DFT results

BaTiO3/SrSnO3 on KTaO3(001) / a dielectric-dependent hybrid + SOC (remark: this method failed a lab check: barrier for electrons) / electron barrier from the first layer into the second: 0.381 eV
fluorite-type CoSi2 / DFT-r2SCAN / calculated band gap: 0.00 eV
Cmcm YSi(111) on P63/mmc BN(0001), fit 2 / r2SCAN+rVV10 / shortest distance across: 3.31 Å / interface dipole: 0.696 eV
hexagonal NbSe2 (0001)/cubic LiI (100) interface / r2SCAN+rVV10 (remark: this method failed a lab check: work of separation) / work of separation: 0.239 J/m²
magnesium molybdenum oxide Mg3MoO6 [R3] / DFT-r2SCAN / electronic permittivity by r2SCAN: 4.25
MgTiO3 (0001)–Rh (111) interface / r2SCAN+rVV10 (remark: this method failed a lab check: a work of adhesion's change between two substrates) / work of separation: 1.02 J/m² / work of adhesion (at most twice the metal's surface energy): 1.02 J/m² / contact angle: 128 degrees
P42/mnm IrO2(110) on Pm-3m SrTiO3(100), fit 2 / r2SCAN+rVV10 with HSE06 band edges (remark: this method failed a lab check: a barrier's change between two metals on one substrate) / electron barrier: 0.804 eV / hole barrier: 2.53 eV
bilayer with WTeS on top of SnSe / r2SCAN+rVV10 with HSE06 band edges / electron barrier from the lower sheet into the upper: -1.06 eV
Hf0.6Ta0.4O1.6N0.4 deposited on GaN / r2SCAN with hybrid band edges (remark: a learned potential made the glass; this method failed a lab check: barrier for electrons) / electron barrier: 1.01 eV
interface of Al0.1875Ga0.8125As0.75P0.25 with Al0.0625Ga0.9375As on a (001) GaAs substrate / HSE06 + SOC / electron barrier from the first layer into the second: -0.215 eV / hole barrier from the first layer into the second: -0.143 eV / calculated first layer's gap: 1.73 eV / calculated second layer's gap: 1.37 eV
rhombohedral RbIO3 (11-20)/orthorhombic Sr2Ta2O7 (010) interface / r2SCAN+rVV10 / work of separation: 0.567 J/m² / shortest distance across: 2.44 Å / interface dipole: 0.00378 eV
ζ-Fe2N-type W2C (010)/orthorhombic Si2N2O (110) interface / r2SCAN+rVV10 (remark: this method failed a lab check: work of separation) / work of separation: 3.24 J/m²
titanium gallium germanide Ti2GaGe3 [C222] / DFT-r2SCAN / net magnetic moment: 0.00 μB/atom
cubic Ir (100)/orthorhombic SrBi2Ta2O9 (100) interface / r2SCAN+rVV10 / shortest distance across: 1.99 Å / interface dipole: 3.11 eV
monolayer WSSe (Se side down) on PdTe2 / r2SCAN+rVV10 with HSE06 band edges (remark: this method failed a lab check: a barrier's change between two contacts, against spectra) / electron barrier: 1.37 eV / hole barrier: 0.565 eV
body-centered cubic Nb (110)/rhombohedral KDyS2 (10-14) interface / r2SCAN+rVV10 / shortest distance across: 2.53 Å / interface dipole: 1.99 eV